DFT results

A neutral Sn-on-Pt antisite defect (SnPt) (12-fold site) in Pt5AlSn (P4/mmm, no. 123) (28-atom cell, from the pure elements) was studied in r2SCAN, where its defect formation energy equals 0.3 eV. Within r2SCAN, a neutral Br interstitial in Rb2NaScBr6 (I4/m) (30-atom cell, from the pure elements) is found to have a defect formation energy of 1.1 eV. DyCuOSe (P4/nmm, no. 129) was studied in r2SCAN (remark: not the ground state), where its magnetic moment equals 1.2 μ_B/atom. Zn on the Ni site (ZnNi) (next to 3 Ga, 1 La, 3 Ni and 3 Y) in LaYNi4Ga2 (P-6m2, no. 187) (1 in 16) was studied in LDA, where its DOS near EF (about ±0.4 eV) equals 0.663 states/eV per atom. Within r2SCAN+D3(BJ), Zr3TiMo2N6 (C2/m, no. 12) is found to have a mean atomic volume of 11 A^3/atom. Within AM05, a neutral Ba-site vacancy (VBa) (3-fold site) in Ba9In4 (P-1, no. 2) (26-atom cell) is found to have a DOS near EF (about ±0.4 eV) of 1.099 states/eV per atom. Within r2SCAN, the (010) surface of LaBiO3 (P21/c) (9.5 Å film) is found to have a γ_surf of 0.3 J/m^2. Within r2SCAN, the (010) surface of Ti2VSi2Ge (Cmmm) (10.7 Å film) is found to have a γ_surf of 1.1 J/m^2. Within r2SCAN+D3(BJ)-ATM+SOC, Y4SbAsSe2 (P2/m, no. 10) is found to have a DOS near EF (about ±0.4 eV) of 0.357 states/eV per atom. Mn4FeRh7Si4 (P-43m, no. 215) was studied in PET-OMat-S (machine-learned potential), where its E_f equals -0.5 eV/atom. Neutral Co at an interstitial site (Co_i) in Ba2LaRuO6 (R-3, no. 148) (30-atom cell, from the pure elements) was studied in BEEF-vdW (remark: not the ground state; doubtful: it includes the strain energy of another functional's geometry), where its defect formation energy equals 2.8 eV. A neutral Cr-on-Ta antisite defect (CrTa) in Ta2CrPd9 (P4/mmm, no. 123) (24-atom cell, from the pure elements) was studied in vdW-DF2 (remark: doubtful: it includes the strain energy of another functional's geometry), where its defect formation energy equals 0.4 eV. Hf substituting for Zr (15-fold site) in Zr3AlS (Cmcm) (1 in 18) was studied in PBEsol, where its substitutional energy equals 0.2 eV. Within r2SCAN+SOC, the (10-10) surface of Zr6PdSe2 (P-62m) (19.3 Å film) is found to have a theoretical electronic band gap of 0.0 eV. Within WC, LaY5As6 (C2/m) is found to have a DOS near EF (about ±0.4 eV) of 0.131 states/eV per atom. Pt3Cu2 (P4/m, no. 83) was studied in MACE-MPA-0 (machine-learned potential), where its E_f equals -0.1 eV/atom. the HfTaC2 (110) surface (P4/nmm, no. 129) (9.0 Å film) was studied in HSE06 (remark: doubtful: it includes the strain energy of another functional's geometry), where its γ_surf equals 1.6 J/m^2. Si on the Ga site (SiGa) in Y2PdGa (P4/mmm, no. 123) (1 in 8) was studied in r2SCAN+SOC (remark: doubtful: it includes the strain energy of another functional's geometry), where its substitutional energy equals 0.1 eV. the wurtzite CdTe (10-10) surface (P63mc, no. 186) (7.9 Å film) was studied in PBEsol, where its γ_surf equals 0.2 J/m^2. Within r2SCAN+rVV10, PbBrI (Pnma, no. 62) (remark: doubtful: it includes the strain energy of another functional's geometry) is found to have an E_f of -1.1 eV/atom. Within HISS, CuIn (I4/m, no. 87) is found to have a theoretical electronic band gap of 0.0 eV. Pt4NiAl5 (Cmmm) was studied in PET-OMat-S (machine-learned potential), where its mean atomic volume equals 14 A^3/atom. The (11-20) surface of Sn4GeTe5 (R-3m) (4.4 Å film) was studied in HISS, where its conduction band minimum below the vacuum level equals 3.7 eV. Within PBEsol+DMFT, Ta substituting for Zr in ScZrRuFe (F-43m) (1 in 8) is found to have a long-time d-shell moment in the paramagnet (maximum over sites) of 0.365 Bohr magnetons and a maximum equal-time d-shell moment of 1.730 Bohr magnetons.